Task: estimate the SevenNet-0 (machine-learned potential) result for ZrRu₃B in Pm3̄m, No. 221.
Answer: lowest optical phonon at the zone centre (negative if imaginary) 95.31 cm⁻¹

Q: What does DFT-PBEsol give for AlIn₃AsBi₃ in Pmm2, No. 25?
A: The formation energy is 0.01 eV/atom.

Q: What does DFT-PBEsol give for Rb₃YI₆ in R3̄, No. 148?
A: The hole mass (harmonic mean over directions) is 0.918 m_e, the shear modulus (Hill average) is 2.99 GPa, the Young's modulus (Hill average) is 8.12 GPa, the elastic constant C11 is 16.85 GPa and the elastic constant C12 is 9.78 GPa.

Q: What does PET-OMat-S (machine-learned potential) give for ordered In₂.₅Ga₀.₅PBi₂ in C2, No. 5?
A: The volume is 33.9 Å³/atom.

Q: What does DFT-r2SCAN give for CsBiS₂ in R3m, No. 160?
A: The mean electron effective mass is 0.26 m_e.

Task: estimate the DFT-r2SCAN result for LiAgZnIn in F4̄3m, No. 216 (using the PdAgZnIn cell parameters).
Answer: mean distance to the nearest neighbour 2.783 Å and mean distance from the Li site to its 8 nearest neighbours 2.783 Å

Task: estimate the HISS result for ordered ZnSe₀.₂₅Te₀.₇₅ in P4̄m2, No. 115.
Answer: theoretical band gap 2.46 eV

Q: What does DFT-r2SCAN give for ordered ZnS₀.₅Se₀.₅ in R3m, No. 160 (+2% biaxial strain in (0001), no Poisson relaxation)?
A: The energy relative to the unstrained cell is 8.277 meV/atom and the mean in-plane stress, positive in tension is 3.149 GPa.

Q: What does DFT-HSE06 give for ordered TiS₀.₄Se₁.₂Te₀.₄ in P3m1, No. 156 (-1% (0001) biaxial strain)?
A: The theoretical band gap is 0.00 eV.

Q: What does DFT-r2SCAN give for Cr₅Te in Cmmm, No. 65 (under 8 GPa)?
A: The lowest optical phonon at the zone centre (negative if imaginary) is 75.54 cm⁻¹.

Task: estimate the DFT-r2SCAN result for ordered Ga₀.₅Al₀.₅As₀.₂₅Sb₀.₇₅ in P3m1, No. 156 (+2% (112̄0) biaxial strain).
Answer: volume 28.5 Å³/atom

Q: What does MGGAC give for ordered Cs₀.₅Rb₀.₅Se in Pmc2₁, No. 26?
A: The theoretical band gap is 2.15 eV.